Calculated properties

Formula & Space group & Case & Method & ΔE$_{sub}$ [eV] \\
\hline
indium gallium arsenide (InGa$_6$As$_7$) & I$\bar{4}$m2, no. 119 & Ge-for-As substitution (site 4 of 4), 1/35 substitution & PET-MAD-S 1.6 (machine-learned potential) & 1.2 \\